First-principles data

The aluminum-oxygen pair (Al_Ga–O_i) in monoclinic Ga2O3 (charge -1, spin 1/2, on the Ga site with 6 O at a mean 2.00 Å, about C1 symmetry, nucleus: O with 1 Al at 1.81 Å and 2 Ga at 1.88 to 1.93 Å, 2.12 Å from the atom with the most spin) was studied in hybrid DFT (HSE06) (remark: this charge is never the stable one), where its p-projected spin magnetization within the atom's PAW sphere equals 0.153 electrons.
An N atom (bonded to 2 C and Hf; one of 4 alike) of gaseous tetrakis(dimethylamido)hafnium (Hf(NMe2)4) (free gas-phase molecule) was studied in HSE06 ΔSCF on r²SCAN+rVV10 geometries (remark: its lab check passed, but lacked some of these elements), where its N 1s core-electron binding energy (CEBE) relative to vacuum after calibration to a single measured line equals 403.00 eV and its N 1s chemical shift referenced to the nitrogen atom bonded to 3 H in the free NH3 molecule equals -2.52 eV.
Within r²SCAN+rVV10, monoclinic P21/c Hf0.5Zr0.5O2 with 18.8% cation-site Lu doping and 4.69% of O sites vacant for charge compensation (unstressed, disorder represented by a single Hf13Zr13Lu6O61 quasirandom cell) (remark: not checked against measurements; the monoclinic phase is strongly distorted) is found to have a bulk modulus (Voigt–Reuss–Hill average) of 187 GPa and a VRH shear modulus of 83 GPa.
Within optB88-vdW//rev-vdW-DF2, an adsorbed hydrogen atom on a ruthenium (0001) surface already carrying 1.3 cyclopentadienyl ligands per square nanometer (slab cell with a surface area of 1.59 nm²) (remark: the same calculation in rev-vdW-DF2 missed its lab check on clean surfaces) is found to have an energy of formation from H2(g) of -0.55 eV.
Within transition-state theory on optB88-vdW//r²SCAN+rVV10, the reaction HfCp(NMe2)3 → Hf(C5H5)(NMe2)2* + NMe2* (HfCp(NMe2)3 = (cyclopentadienyl)tris(dimethylamido)hafnium) on amorphous MoO3 with 4.1 OH per nm² (a model of molybdenum's native oxide) (1.46 nm² cell, gas at 10 Pa) (remark: r2SCAN+rVV10 missed its lab check on sticking probabilities; a lower path may exist; an electron probably moves on adsorption; its electronic state is in doubt; one patch of a glass that a learned potential made; the path was followed in a higher electronic state; with estimated vibrations) is found to have a log10[k(250 °C)/s⁻¹] for the adsorbed precursor state reacting of 7.8.
Within B2GP-PLYP-D3(BJ)//ωB97X-D3(BJ), cleavage of the Zr(SiCl3)Cl2–Cl bond in gas-phase Zr(SiCl3)Cl3 (remark: not checked against measurements) is found to have a BDE(0 K) of 4.61 eV.
Within hybrid DFT (HSE06), argon in an interstitial position (Ar_i) in bixbyite Y2O3 (remark: the carriers may be the host's own; a lower state may be missing; the guest may have taken a host atom's site; the host's gap may be too narrow; this method missed its lab check) is found to have a transition level (2+/0) above Ev of 1.05 eV and a transition level (2+/0) below Ec of 4.60 eV.
Within r²SCAN+rVV10, a 3-atom Pt cluster on Al(111) (lowest flat-lying form) is found to have a closest Pt···Pt contact within the cluster of 2.79 Å, a minimum distance to surface Al atoms of 2.33 Å, a Σm_Hirshfeld over the cluster atoms (spin only) of 0.0 Bohr magnetons and an energy to detach the cluster from the support with its shape held frozen (positive if bound) of 15.24 eV.
N on Ge's site in diamond-cubic Ge [Fd-3m] (net spin 0 μB at charge +1 and 1 μB at charge 0) was studied in DFT (r2SCAN) (remark: from an extrapolated curve; such barriers missed their lab check, and real ones can be far lower), where its classical electron-capture energy barrier from the crossing of the configuration-coordinate curves, initial charge +1 equals 1.75 eV.
Within PBE0-D3(BJ), the gas-phase reaction Y(NHMe)3 → Y(NHMe)2 + NHMe (remark: not checked against measurements) is found to have a BDE_298 of 352.4 kJ/mol and an entropy change of the reaction at 298 K and 1 bar of 167 J/(mol K).
Within DFT (r2SCAN), polar orthorhombic (Pca21) HfO2 ((001) film at 0% biaxial strain, single domain, axis 1 the long one and 3 along the polarization as counted from fluorite) (remark: not checked against measurements) is found to have an effective piezoelectric coefficient d33,f of a clamped film along the film normal of -3.11 pm/V.
One impact of a neutral 15 eV Ar atom on bare W(110) (incident along the normal, on a line that passes 0.87 Å from W at the top and 0.84 Å from W 2.1 Å below the top, slab at 0 K, depths below the host's highest atom, negative above it) was studied in r²SCAN molecular dynamics (remark: one trajectory, not a mean), where its potential energy change at 162.3 fs equals 3.45 eV and its potential energy change at 246.3 fs equals 2.64 eV.
Within transition-state theory on r²SCAN+rVV10, the reaction Si-N + NH3 → Si-NH2 + H-N of one molecule with one Si-N bond in silicon-rich a-SiN:H ([H] = 13 at.%, cell composition Si52N56H16) (single typical site: bond length 1.75 Å, Si under attack with 4 N neighbors, departing N with 3 Si neighbors and angles to the bond of 118° and 127°) (remark: not checked against measurements; the glass is a bond-switching model; the attacked bond doesn't fully break; a higher saddle may lie on the way; no tunnelling or back reaction) is found to have a decadic logarithm of the kinetic prefactor in s⁻¹ with the zero-point vibrational term at 900 °C of 11.6.
S-doped SnO2 (P42/mnm, 2.08% of O sites substituted, 1.1×10²¹ cm⁻³) (periodic array of neutral dopants, at the undoped r2SCAN lattice, a competing form, site symmetry mm2) was studied in DFT (r2SCAN) (remark: not checked against measurements), where its energy relative to the preferred form with site symmetry m equals 0.07 eV, its mean NN distance dNN of S equals 2.302 Å, its min. NN distance of S equals 2.282 Å, its length of the longest bond between sulfur and its nearest neighbours equals 2.312 Å and its displacement of the S atom from its ideal lattice site equals 0.08 Å.
An O atom (neighbours Zn at 1.93 Å (which has 4 O), In at 2.08 Å (5 O), In at 2.17 Å (6 O); 3.85 Å from the defect) at an O vacancy holding two H (charge 0; as two H on metals; the missing O was bonded to 3 In and 1 Zn; nearest metals In at 2.1 Å, Zn at 2.3 Å, In at 2.5 Å, In at 2.6 Å and Zn at 3.4 Å) in amorphous indium gallium zinc oxide with an atomic ratio of In:Ga:Zn = 1:1:2 was studied in DFT (r2SCAN) (remark: not checked against measurements; a learned potential made the glass; includes a lasting rearrangement of the glass; with the core hole its sign may differ), where its initial-state O 1s core-level shift (CLS) from the mean O binding energy in the defect-free film equals -0.59 eV and its O 1s binding energy shift without final-state effects, relative to the same atom in the absence of the defect equals -0.57 eV.
solid Ru(C5H5)(CO)2Cl (molecular crystal, space group P21/c, 4 formula units per primitive cell) was studied in PBE0-D4//rev-vdW-DF2 (remark: the same calculation in rev-vdW-DF2 missed its lab check on differences between like compounds), where its magnitude of the static lattice energy (vibrations neglected) equals 97.0 kJ/mol, its sublimation enthalpy ΔH_sub at 298 K equals 91.5 kJ/mol and its DFT-D4 dispersion term in the electronic sublimation energy equals 74.5 kJ/mol.
S on Se's site in free-standing monolayer GaSe was studied in rev-vdW-DF2 (remark: not checked against measurements), where its formation energy when neutral (from α-S and solid Se) equals -0.20 eV.
ZrO2 (polar orthorhombic, No. 29) doped with Y and Nb on 6.25% and 6.25% of the cation sites respectively (stress-free, one SQS (Zr28Y2Nb2O64), homogeneous switching, polar layers become spacers and spacers become polar) was studied in r²SCAN+rVV10 (remark: this method missed its lab check; real films switch at far lower fields), where its intrinsic coercive field from max. dE/dP along the path, forward switching equals 8.3 MV/cm and its ideal coercive field from the steepest point of the switching energy profile, backward equals 9.4 MV/cm.
Chromium incorporated on the silicon sublattice (Cr_Si) in α-quartz SiO2 [No. 154] (using elemental reference phases for the atomic chemical potentials) was studied in r²SCAN with HSE06 band edges (remark: not checked against measurements), where its defect formation energy at mid-gap equals 3.77 eV and its favored charge state for the Fermi level at the gap center equals 0.00 e.
Within r²SCAN+rVV10, the reaction N-Zr(NMe2)3* + NH3 → N-Zr(NH2)(NMe2)2* + HNMe2 (co-reactant's ligand exchange; following N-H* + Zr(NMe2)4 → N-Zr(NMe2)3* + HNMe2; the grafted Zr is bonded to one NH and one NH2 of the surface) on β-Si3N4(0001) with mixed NH2 (6.0 per nm²) and NH (6.0 per nm²) termination (in-plane supercell area 1.50 nm²) is found to have a change in zero-point energy on adsorption, before reaction of 0.10 eV and a change in zero-point energy from the separated reactants to the separated products of 0.08 eV.
Within rev-vdW-DF2, interstitial hydrogen just below the platinum (111) surface (2.1 H/nm², most stable site at depth ≤ 2.15 Å) is found to have a Δz of H from the topmost clean-surface atoms (positive outward) of -1.29 Å, a H–Pt nearest-neighbour distance of 1.66 Å and a Bader charge on H of 0.05 e.
Within scalar-relativistic LDA, the Ge + Y system (two neutral atoms in free space) (lowest-lying state found, measured from the free-atom dissociation limit) (remark: not checked against measurements) is found to have an interaction energy at a separation of 0.3 Å of 7990.0 eV, an interaction energy at a separation of 0.35 Å of 5386.1 eV, an interaction energy at a separation of 0.4 Å of 3739.9 eV, an interaction energy at a separation of 0.45 Å of 2665.3 eV, an interaction energy at a separation of 0.5 Å of 1964.6 eV and an interaction energy at a separation of 0.6 Å of 1080.7 eV.
Within ωB97M-V without VV10//ωB97X-D3(BJ), gaseous V(O)H2 (name: dihydridooxovanadium) is found to have a magnitude of the dipole moment of 3.98 D.
the gas-phase reaction of RuH2(PF3)3 with H2 giving the oxidative-addition product RuH4(PF3)3 was studied in transition-state theory with Eckart tunneling on PBE0-D3(BJ)//ωB97X-D3(BJ) (remark: the same calculation in ωB97M-V missed its lab check on rates; in ωB97M-V at 300 °C it's limited by collisions, so only an upper bound; overstated, as the saddle lies below the reactants; may be far slower at low pressure), where its log10 of the bimolecular rate constant in cm³/(molecule·s) at 100 °C (high-pressure limit) equals -8.8, its log10 of the bimolecular rate constant in cm³/(molecule·s) at 200 °C (high-pressure limit) equals -8.8, its log10 of the bimolecular rate constant in cm³/(molecule·s) at 300 °C (high-pressure limit) equals -8.7 and its log10 of the bimolecular rate constant in cm³/(molecule·s) at 400 °C (high-pressure limit) equals -8.7.